First-principles data

Calculations on the gas-phase reaction [Mg(NCO)2]2 → 2 Mg(NCO)2 with r²SCAN-D4//PBE0-D3(BJ) (remark: not checked against measurements) yield a dissociation enthalpy at 298 K of 208.4 kJ/mol.
With ωB97M-V//PBE0-D3(BJ), we obtain for the gas-phase reaction [CoCl2]2 → 2 CoCl2 (remark: not checked against measurements; spin-contaminated; a ground state's spin is unsure) a dissociation enthalpy at 298 K of 121.9 kJ/mol, a free energy change ΔG for the reaction at 298 K, 1 bar of 80 kJ/mol, a free energy change ΔG for the reaction at 500 K, 1 bar of 48 kJ/mol and a free energy change ΔG for the reaction at 700 K, 1 bar of 16 kJ/mol.
With ωB97M-V//PBE0-D3(BJ), we obtain for the gas-phase reaction [Al(NHMe)3]2 → 2 Al(NHMe)3 (remark: not checked against measurements) a dissociation enthalpy at 298 K of 221.8 kJ/mol, a free energy change ΔG for the reaction at 298 K, 1 bar of 161 kJ/mol, a free energy change ΔG for the reaction at 500 K, 1 bar of 118 kJ/mol and a free energy change ΔG for the reaction at 700 K, 1 bar of 76 kJ/mol.
Calculations on the gas-phase reaction [GaMe2Br]2 → 2 GaMe2Br with ωB97M-V//PBE0-D3(BJ) yield a dissociation enthalpy at 298 K of 100.0 kJ/mol, a free energy change ΔG for the reaction at 298 K, 1 bar of 45 kJ/mol, a free energy change ΔG for the reaction at 500 K, 1 bar of 6 kJ/mol and a free energy change ΔG for the reaction at 700 K, 1 bar of -31 kJ/mol.